DFT results

bare Mo(110) slab, surface Mo atom (bonded to 10 Mo, and to W of the adsorbate; level with the adsorbate-free surface's top heavy atom) beside reacted W(NtBu)2(NMe2)2 (split into C10H24N3W (on Mo) and C2H6N (on Mo)), coverage 0.65 per nm² / RPBE ΔSCF on r²SCAN+rVV10 geometries (remark: its lab check passed, but had no case like this; other products may be lower) / core-level Mo 3d5/2 binding energy (from the Fermi level, calibrated to one measured line) 227.59 eV / core-level Mo 3d5/2 binding-energy shift (relative to the substrate's own line) -0.31 eV